First-principles data

CoPt$_{2}$NiAl$_{4}$ in Amm2, neutral vacancy on the cobalt sublattice (V$_{Co}$), +1.5% biaxial strain in the (001) plane of the ordered structure, 32-atom supercell, referenced to the pure elements by PET-OMat-S (machine-learned potential) => defect formation enthalpy ΔH$_{f}$ 0.8 eV
Nb2CrB2 in P4/mbm, neutral N interstitial, 30-atom cell, from the pure elements by PBE => defect formation enthalpy ΔH$_{f}$ -0.5 eV
Ga$_{4}$PAsSb$_{2}$ in P3m1, neutral gallium-on-phosphorus antisite (Ga$_{P}$), 32-atom supercell, referenced to the pure elements by PBEsol => defect formation enthalpy ΔH$_{f}$ 1.4 eV
ordered Zr$_{0.5}$Ti$_{0.5}$Si$_{2}$ in Amm2, neutral vacancy on the titanium sublattice (V$_{Ti}$), 30-atom supercell, referenced to the pure elements by r2SCAN+SOC (remark: doubtful: it includes the strain energy of another functional's geometry) => defect formation enthalpy ΔH$_{f}$ 3.0 eV
SnSi$_{4}$CGe$_{4}$ in Cm, neutral vacancy on the germanium sublattice (V$_{Ge}$) (site 4 of 4), 30-atom supercell, referenced to the pure elements by LDA (remark: doubtful: it includes the strain energy of another functional's geometry) => defect formation enthalpy ΔH$_{f}$ 1.8 eV
Cs2ScAgCl6 in Fm-3m, neutral Cs vacancy, 30-atom cell, from the pure elements by AM05 (remark: doubtful: it includes the strain energy of another functional's geometry) => defect formation enthalpy ΔH$_{f}$ 5.5 eV
TaWS$_{3}$Te in P3m1, neutral vacancy on the tellurium sublattice (V$_{Te}$), 24-atom supercell, referenced to the pure elements by PBE+D3(BJ) => defect formation enthalpy ΔH$_{f}$ 2.2 eV
K$_{3}$TaSb$_{2}$O$_{9}$ in P$\bar{3}$m1, neutral vacancy on the oxygen sublattice (V$_{O}$) (next to 2 Sb), 30-atom supercell, referenced to the pure elements by LDA => defect formation enthalpy ΔH$_{f}$ 3.5 eV
ordered TiSi$_{0.75}$Ge$_{0.25}$ in P2/m, neutral vacancy on the titanium sublattice (V$_{Ti}$) (site 2 of 5), 32-atom supercell, referenced to the pure elements by PBE => defect formation enthalpy ΔH$_{f}$ 1.4 eV
MoVS2Se2 in P3m1, neutral S vacancy (next to 3 Mo), 24-atom cell, from the pure elements by SevenNet-0 (machine-learned potential) (remark: doubtful: it includes the strain energy of another functional's geometry) => defect formation enthalpy ΔH$_{f}$ 2.4 eV
K3B2Ta2NbO12 in Amm2, neutral O vacancy (site 4 of 7), 40-atom cell, from the pure elements by PBEsol => defect formation enthalpy ΔH$_{f}$ 5.7 eV
Ga$_{2}$NP in P3m1, neutral vacancy on the phosphorus sublattice (V$_{P}$) (site 1 of 3), 36-atom supercell, referenced to the pure elements by PBE => defect formation enthalpy ΔH$_{f}$ 1.6 eV
MgZn$_{2}$O$_{3}$ in P2$_{1}$, neutral vacancy on the oxygen sublattice (V$_{O}$) (site 3 of 3), 24-atom supercell, referenced to the pure elements by LDA => defect formation enthalpy ΔH$_{f}$ 4.7 eV
Ge5S2Te3 in Cm, neutral S vacancy (site 1 of 2), 30-atom cell, from the pure elements by LDA (remark: doubtful: it includes the strain energy of another functional's geometry) => defect formation enthalpy ΔH$_{f}$ 2.6 eV
MgO in F-43m, neutral H interstitial, 32-atom cell, O-rich by r²SCAN (remark: doubtful) => defect formation enthalpy ΔH$_{f}$ 3.1 eV
ordered GaAs$_{0.5}$Sb$_{0.5}$ in R3m, neutral vacancy on the antimony sublattice (V$_{Sb}$) (site 1 of 2), 32-atom supercell, referenced to the pure elements by LDA (remark: doubtful: it includes the strain energy of another functional's geometry) => defect formation enthalpy ΔH$_{f}$ 2.6 eV